the ordered Cd0.5Hg0.5S0.5Se0.5 (11-20) surface [P3m1] (4.3 Å thick) was studied in HSEsol, where its calculated VBM–CBM gap equals 2.66 eV. Within DFT (LDA), SnSi5 [P3m1] (remark: doubtful: the gap is so narrow that the bands may be crossed or inverted) is found to have a calculated VBM–CBM gap of 0.02 eV. Within DFT-PBEsol, the RuCu (10-10) surface [R-3m] (5.3 Å thick) is found to have a calculated VBM–CBM gap of 0.00 eV. the AlNbO4 (010) surface [Pbcn] (5.6 Å thick) was studied in r2SCAN+D3(BJ), where its calculated VBM–CBM gap equals 4.34 eV. The (110) facet of hawleyite (CdS) (18.8 Å thick) was studied in DFT-PBE, where its calculated VBM–CBM gap equals 1.33 eV. Experiment gives bulk CdS (sphalerite, F-43m) a band gap of 2.42 eV (298 K). ordered NaTa0.5Nb0.5S3 [R3] was studied in DFT-PBE, where its calculated VBM–CBM gap equals 0.94 eV. Within TPSS, a (100)-oriented slab of ordered Ga0.5Al0.5N (~10 Å thick ({11-20} of the parent hexagonal lattice)) is found to have a calculated VBM–CBM gap of 2.40 eV. ordered Mg0.2Cd0.8Se [Cm] was studied in HSE06@PBE, where its calculated VBM–CBM gap equals 1.50 eV. The (010) surface of Hf3ZrN4 [C2/m] (8.0 Å film) was studied in DFT-PBEsol, where its calculated VBM–CBM gap equals 0.00 eV. A freestanding sheet of BiSbSTe2 [R3m] (layer count 3) was studied in PBEsol+D3, where its calculated VBM–CBM gap equals 0.30 eV. Within PBEsol+D3(BJ), Ge2PbSiN4O2 [P1] is found to have a calculated VBM–CBM gap of 1.48 eV. Cs2SnI6 double perovskite was studied in PBE0@PBE, where its calculated VBM–CBM gap equals 1.70 eV. Within PBE0, zinc-blende HgSe is found to have a calculated VBM–CBM gap of 0.00 eV. In the lab, it shows a band gap of 0.0 eV (zero-gap material). the Ta2O5 (010) surface [Cmmm] (19.5 Å thick) was studied in LAK, where its calculated VBM–CBM gap equals 1.54 eV. Experimentally, bulk Ta2O5 (phase not stated) has a band gap of 3.85 eV (crystalline). The (010) surface of YScInN3 [Imm2] (9.4 Å film) was studied in DFT (LDA), where its calculated VBM–CBM gap equals 1.15 eV. ordered GaAl0.5In0.5O3 [R3] was studied in DFT-PBEsol, where its calculated VBM–CBM gap equals 2.65 eV.